First-principles data

| crystal | case | functional | remark | rms EPR linewidth ΔB$_{rms}$ (whole pattern, In, Ga and H hyperfine structure) [mT] | second-moment width √M$_2$ of the full In, Ga and H ESR hyperfine envelope omitting the nucleus with the largest share of M$_2$ [mT] | normalized participation ratio of the spin density (~170-atom cell) |
|---|---|---|---|---|---|---|
| amorphous InGaZnO$_4$ cooled from the melt at 3 K/ps | O vacancy (charge +1; the missing O was bonded to 1 In, 1 Ga and 1 Zn; nearest metals Ga at 1.6 Å, Zn at 1.8 Å, In at 2.0 Å, Zn at 3.4 Å and In at 3.4 Å) | r²SCAN | not checked against measurements; a learned potential made the glass; this form is never the stable one in HSE06 | 245.2 | 31.8 | 0.060 |